Simulation summary

crystal  space group  case  theory  remark  result
substoichiometric polar Pca2_1 Hf0.5Zr0.5O2 with uncompensated oxygen vacancies occupying 3.12% of the O sublattice  -  epitaxially strained to the (111) plane of the polar phase at +2% biaxial strain, in its own lowest-energy orientation, single Hf16Zr16O62 SQS  LDA  not checked against measurements  minimum pseudocubic lattice parameter 5.025 angstrom; pseudocubic lattice parameter b_pc, with a_pc ≤ b_pc ≤ c_pc 5.043 angstrom; length of the longest pseudocubic cell edge 5.241 angstrom
AlN(0001) with 3/4 ML of F (1 ML = one per top-layer Al atom)  -  surface Al atom (bonded to 3 N, and to F of the adsorbate; 4.4 Å below the adsorbate-free surface's top heavy atom) beside reacted CF2 (split into C (on Al and N) and 2 × F (on Al)), coverage 1.00 × 10¹⁴ cm⁻²  PBEsol ΔSCF on r²SCAN+rVV10 geometries  its lab check passed, but had no case like this; the slab has an unscreened polarization field; the slab's own field lowers the top's lines by roughly 0.55 eV against the substrate's; other products may be lower  Al 2p3/2 chemical shift referenced to the substrate's own Al 2p3/2 line 0.66 eV
Fe-doped zinc-blende AlN (16.7% of cations replaced)  -  stress-free, Al40Fe8N48 SQS supercell, one configuration  r²SCAN+rVV10  an electronic state is unsure  mean Al charge state from Bader partitioning, positive for electron loss 2.49 e; mean Fe charge state from Bader partitioning, positive for electron loss 1.51 e; mean N charge state from Bader partitioning, positive for electron loss -2.33 e
As vacancy near the heterointerface of In0.5Ga0.5As grown pseudomorphically on InP(001)  -  in the In0.5Ga0.5As, 9.6 Å away from interface 2, site bonded to 2 gallium and 2 indium atoms  r²SCAN  one site in one model; one charge is only metastable; the same calculation in HSE06 missed its lab check  energy of the +3/+1 transition level relative to the valence-band edge of In0.5Ga0.5As -0.50 eV; energy of the +1/0 transition level relative to the valence-band edge of In0.5Ga0.5As 0.51 eV
Si3H8* → SiH3SiH2* + SiH3* step on Si-terminated tetragonal-phase WSi2(112) at an O pre-coverage of 12.9 nm⁻²  -  cell cross-section 1.24 nm^2  optB88-vdW//rev-vdW-DF2  the same calculation in rev-vdW-DF2 missed its lab check on clean surfaces' barriers; the surface itself rearranges; it may split as it lands; the layer rearranges into a higher form than its reference, and a lower one may exist; may include a further rebuilding of the surface; a lower path may have been missed; no saddle, and the path may rise further  ΔE_max of the proposed path vs. adsorbed reactant 3.30 eV
β-Si3N4(0001) with NH2 and NH coverages of 6.0 and 6.0 nm⁻²  -  band of the rock of NH2 bonded to Si (3 modes per cell) at the reacting site before the step N-H* + Si(nPr)Cl3 → N-Si(nPr)Cl2* + HCl, supercell cross-section 1.5 nm²  GGA-PBEsol  such values missed their lab check in r2SCAN+rVV10  intensity-weighted band centre (harmonic) 874 cm-1
clean (10-10) surface of GaN  -  C atom (bonded to H, O and 2 C) of intact adsorbed iPrOH, coverage 1.01 × 10¹⁴ cm⁻²  PBEsol ΔSCF on r²SCAN+rVV10 geometries  not checked against measurements; at best metastable, as a reacted form is lower  carbon 1s core-level binding-energy shift relative to carbon bonded to H, O and 2 carbon in gaseous 2-propanol -0.58 eV
amorphous InGaZnO4 slab bearing 6.9 OH per square nanometer of surface  -  band of the O-H stretch of OH bonded to Ga (one mode per cell) at the reacting site before the step O-SiH3* + H2O → O-SiH2(OH)* + H2 (earlier: SiH3(NiPr2) binds at O-H and loses NiPr2 as HNiPr2), supercell cross-section 1.2 nm²  GGA-PBEsol  one small patch, and a learned potential made the glass  avg. bond length (stretching bonds) 0.972 angstrom
adsorbate-free Pt(111) surface  -  ordered monolayer of the phosphonic acid C12H27O3P (R-PO(OH)2 → RPO3H* + ½ H2, R = dodecyl), 1-molecule cell, 5 molecules/nm²  BEEF-vdW on rev-vdW-DF2 geometries  this kind of calculation missed its lab check; such changes were mostly too negative; includes a rearrangement of the surface  work function difference (coated minus uncoated) -2.15 eV
amorphous In-Zn oxide (In:Zn = 1:5)  -  O atom (neighbours Zn at 1.94 Å (which has 4 O), Zn at 2.02 Å (4 O), Zn at 2.10 Å (4 O), In at 2.11 Å (5 O)), defect-free, quenched sample 3, 1 eV broadening, energy scale calibrated to ZnO's measured peak  r²SCAN with a full core hole  such values missed their lab check; a learned potential made the glass  O K-edge onset energy (σ = 0.25 Mb) 531.50 eV; spectral centroid E_c of the oxygen K-edge absorption in the range 528 to 548 eV 538.33 eV; O K-edge XAS peak position (1st of 4 peaks) 532.8 eV; photon energy of O K-edge absorption peak 2 of 4 534.9 eV; O K-edge absorption peak energy (3rd of 4 peaks) 537.2 eV; O K-edge XANES peak energy (peak 4 of 4) 538.9 eV
amorphous indium gallium zinc oxide with an atomic ratio of In:Ga:Zn = 3:2:1  -  In atom (with a share of the trapped electrons; neighbours O at 2.13, 2.19, 2.21, 2.28 and 2.41 Å; nearest metal Ga at 2.63 Å; 1.92 Å from the defect) at an O vacancy (charge 0; the missing O was bonded to 1 In and 2 Ga; nearest metals Ga at 1.5 Å, In at 1.9 Å, Ga at 2.2 Å, Ga at 3.4 Å and Ga at 3.5 Å)  r²SCAN  not checked against measurements; a learned potential made the glass; with the core hole its sign may differ  initial-state chemical shift of the In 1s binding energy from its mean in the defect-free film 0.02 eV; initial-state In 1s core-level shift (CLS) from the same atom's binding energy in the pristine structure 0.35 eV
ZrO2(001) (monoclinic, hydroxylated, 7.5 bridging OH/nm²)  -  band of the O-H stretch of hydrogen-bonded OH bonded to two Zr (one mode per cell) at the reacting site after the step O-H* + HfCl4 → O-HfCl3* + HCl, supercell cross-section 1.1 nm²  rev-vdW-DF2  the product may have lower forms  avg. bond length (stretching bonds) 1.006 angstrom
RuSi  Pm-3m  Cu on Si's site, rich limits set by the pure elements or spontaneous vacancies, ignoring other compounds  RPBE on r²SCAN geometries  not checked against measurements; may not be converged with the cell's size  solution energy of Cu under Ru-rich conditions, relative to bulk Cu 0.29 eV; solution energy of Cu under Si-rich conditions, relative to bulk Cu 0.76 eV
gas-phase ligand exchange SnCl2 + (CH3)2NNH2 → Sn(CH3N(CH3)NH)Cl + HCl  -  -  ωB97X-D3(BJ)  -  internuclear separation of the reacting Sn–Cl bond in the first reactant 2.35 angstrom; Mayer bond index for the Sn-Cl bond that reacts in the first reactant 1.01; net charge on the Sn atom in reactant 1 by Hirshfeld partitioning 0.49 e; d(H–N) of the reacting bond in the second reactant 1.01 angstrom; Mayer bond order in reactant 2 of the H–N bond involved in the reaction 0.99
clean bixbyite-type In2O3(111)  -  etch step SOCl2(g) → Cl (on 2 In) + SOCl (on 1 In and 1 O), with the surface's In-O parted (SOCl2 breaking its S-Cl bond), supercell cross-section 1.78 nm²  r²SCAN+rVV10  not checked against measurements  reaction barrier measured from the adsorbed initial state 0.19 eV; ΔE‡ measured from the separated reactants -0.87 eV; E_a,rev 2.08 eV
OH-terminated bixbyite Y2O3(111) with a bridging OH density of 3.1 nm⁻²  -  surface O atom (bonded to H and 3 Y; 0.7 Å below the adsorbate-free surface's top heavy atom) beside reacted acetylacetone (enol) (split into C5H7O2 (on Y) and H (on O)), coverage 0.52 × 10¹⁴ cm⁻²  PBEsol ΔSCF on r²SCAN+rVV10 geometries  its lab check passed, but had no case like this; other products may be lower  E_B(O 1s) (adsorbate-free surface E_vac = 0, calibrated to one experimental line) 535.62 eV; O 1s chemical shift referenced to the substrate's own O 1s line 2.47 eV